Calculated properties

With HSE12s, we obtain for tetragonal AlSc$_2$CaO in P4/mmm an average DOS within approximately ±0.2 eV of the Fermi level of 0.453 states/eV per atom, a G$_{VRH}$ of 60.87 GPa, a Young's modulus (Voigt–Reuss–Hill average) of 148.5 GPa, a second-order elastic constant C$_{11}$ of 154.5 GPa, a second-order elastic constant C$_{12}$ of 84.97 GPa and a second-order elastic constant C$_{13}$ of 37.90 GPa.

With SOGGA, we obtain for cubic PdRuSi in F$\bar{4}$3m an average DOS within approximately ±0.2 eV of the Fermi level of 0.682 states/eV per atom, a mean Fermi speed of 5.195 10⁵ m/s, a G$_{VRH}$ of 70.06 GPa, a Young's modulus (Voigt–Reuss–Hill average) of 190.1 GPa, a second-order elastic constant C$_{11}$ of 398.6 GPa and a second-order elastic constant C$_{12}$ of 131.9 GPa.